DFT results

Within r2SCAN+U+rVV10, NH4MnPO4·H2O (space group Pnma) is found to have a gap slope with pressure of 46.0 meV/GPa, a calculated gap slope with log volume of -2.39 eV, a calculated least direct gap slope with log volume of -2.51 eV, a log moment slope with log volume of 0.03 and a hydrostatic bulk modulus of 52.0 GPa.
Within r2SCAN shifted to the HSE06 gap, Sr<sub>2</sub>AlVO<sub>6</sub> (space group Fm-3m, #225) is found to have a direct absorption at 589 nm of 0.00 per μm and an efficiency of an ideal solar cell 0.5 μm thick by direct absorption of 7.4 %.